Simulation summary

## W-Os-Rh compound WOs2Rh2 (Cmcm, no. 63)
r2SCAN results
energy of formation: -0.1 eV/atom

## radium niobium oxide (RaNbO3) (P6_3/mmc, no. 194)
r2SCAN results
energy of formation: -3.0 eV/atom

## copper titanium telluride (Cu2TiTe3) (Imm2, no. 44)
r2SCAN results
energy of formation: -0.3 eV/atom

## cobalt iron chromium oxide (CoFeCrO4) (Imma, no. 74)
r2SCAN+U results
energy of formation: -1.9 eV/atom

## lanthanum yttrium cobalt iodide (LaY4CoI8) (P4/m, no. 83)
r2SCAN+U+rVV10 results
energy of formation: -1.2 eV/atom

## Zn2CoSe3·8H2O (Pmn2_1, no. 31)
r2SCAN+rVV10 results
energy of formation: -1.0 eV/atom

## yttrium iridium aluminum silicide (Y3IrAl3Si2) (P-62m, no. 189)
PBE results
energy of formation: -0.9 eV/atom

## calcium nickel silicide (Ca2NiSi2) (C2/m, no. 12), no spin
r2SCAN results
energy of formation: -0.6 eV/atom

## FeCoNi (Imm2)
r2SCAN results
energy of formation: 0.0 eV/atom

## lithium cobalt chromium sulfide (LiCo3CrS5) (R-3m, no. 166)
r2SCAN results
energy of formation: -0.8 eV/atom

## cesium platinum chromium selenide (Cs4PtCrSe4) (P2_1, no. 4)
PBE results
energy of formation: -0.8 eV/atom

## calcium molybdenum fluoride (CaMoF6) (Fm-3m, no. 225)
HSE06 results
energy of formation: -3.2 eV/atom

## Y2LuO4F (C2/m, no. 12)
HSE06 results
energy of formation: -3.8 eV/atom

## Ba2CrZn2As2O2 (I4/mmm)
r2SCAN results
energy of formation: -1.6 eV/atom

## HgMnO3 (Pnma)
r2SCAN+U results
energy of formation: -1.2 eV/atom

## Y2CaTe2S2 (R-3m, no. 166)
PBE results
energy of formation: -1.7 eV/atom